DFT results

Within HSE06, Ge1 Rh4 Sc2 Zn1 (#12) (remark: doubtful: the average over energy may be far from the value at the Fermi level itself, and can even change the other way) is found to have a density of states N(E) averaged over approximately E$_F$ ± 0.4 eV of 0.154 states/eV per atom.
V substituting for W in W3Ru (Pm-3n) (1 in 24) was studied in r²SCAN+SOC, where its density of states N(E) averaged over approximately E$_F$ ± 0.4 eV equals 0.889 states/eV per atom.